First-principles data

formula; space group; method; remark; result
B3 O9 Sc1 Sr3; R-3, no. 148; r2SCAN; -; "average Bader volume of Sr 16.3 Å3; average Bader volume of Sc 8.3 Å3; average Bader volume of B 1.5 Å3; average Bader volume of O 14.8 Å3"
In1 Mo2 O8 Sc1; P-3m1, no. 164; r2SCAN+U; -; "conduction-band effective mass parallel to the ab plane 1.0 m0; c-axis electron effective mass 22 m0"
Mg3 Rh2 Sn2; R-3m, no. 166; r2SCAN; metallic, and in good metals electrons carry most of the heat; "B/G ratio 2.94; P-wave velocity V_P 4.62 km/s; transverse wave speed c_T 2.24 km/s; v_m 2.51 km/s; Debye temperature (Θ_D) 283 K; minimum lattice thermal conductivity 0.72 W/mK"
Au1 La1 Pt2 Si1; P4/nmm, no. 129; r2SCAN; -; "5d orbital population per Au atom (occupied states) 9.7; centre of gravity of the occupied Au 5d states with respect to the Fermi energy -4.59 eV; 3p orbital population per Si atom (occupied states) 2.8; centre of gravity of the occupied Si 3p states with respect to the Fermi energy -4.43 eV"
Ag1 Ca2 Pd2; C2/c, no. 15; r2SCAN; -; "CIE L* 76; CIE a* 3; b* value 5; chroma C* 6"
Al2 C2 Cr1 Ta3; P3m1, no. 156; r2SCAN; -; "CIE L* 75; CIE a* 2; b* value 5; chroma C* 5"
Au2 In1 Sc3; P4/mmm, no. 123; r2SCAN; -; "Sc–Au nearest-neighbor distance 2.90 Å; Sc–In nearest-neighbor distance 3.09 Å"
Ti2Bi; I4/mmm; r2SCAN; -; "ħω_p (intraband, unscreened) 2.78 eV; unscreened plasma energy (minimum over polarisation directions) 2.54 eV; first (lowest) plasmon energy 17.38 eV; total solar absorptance of an opaque surface 45 %; daylight transmittance of a 10 nm film 17 %; hyperbolic bandwidth 0.00 eV"